The 96 O atoms in amorphous InGaZnO4 of low density (5.24 g/cm³) (defect-free, quenched sample 4) was studied in r2SCAN meta-GGA (remark: not checked against measurements; a learned potential made the glass), where its standard deviation over atoms of the initial-state O 1s shift equals 0.37 eV, its lowest initial-state O 1s binding-energy shift (relative to their mean) equals -0.77 eV and its highest initial-state O 1s binding-energy shift (relative to their mean) equals 0.77 eV.